Calculated properties

r2SCAN run on Li6MnV2F18 (P1) finished: magnetic moment = 0.1 μ_B/atom
PBE+D3(BJ) run on WVSe4 (P-6m2), -0.75% [1-100] uniaxial strain finished: magnetic moment = 0.1 μ_B/atom